First-principles data

HSE06 gives amorphous Sn-Zn-O (Sn:Zn = 1:2) (remark: a learned potential made the glass; not checked against measurements; this method's gaps are too narrow, to judge by measurements on In-Ga-Zn oxides; larger cells give narrower gaps) a theoretical gap with band-tail states included of 2.37 eV.